Computed values

| Formula | Space group | Case | Theory | Largest local moment μ_max for a cleavage gap opened by 0.45 Å without relaxation [μ_B] | Largest local moment μ_max for a cleavage gap opened by 0.65 Å without relaxation [μ_B] | Largest local moment μ_max for a cleavage gap opened by 0.9 Å without relaxation [μ_B] | Largest local moment μ_max for a cleavage gap opened by 1.4 Å without relaxation [μ_B] | Largest local moment μ_max for a cleavage gap opened by 2.2 Å without relaxation [μ_B] | Maximum local magnetic moment at large rigid separation [μ_B] |
|---|---|---|---|---|---|---|---|---|---|
| AlN | P6_3mc | brittle cleavage along a (10-10) sheet of Si solutes occupying Al lattice sites, wurtzite, 1.62 Si atoms/nm² (1 per 4 primitive surface cells), charge-neutral supercell, cleaved across an interlayer spacing of 1.79 Å, both faces terminated by Al and N | r²SCAN | 0.11 | 0.21 | 0.26 | 0.28 | 0.25 | 0.24 |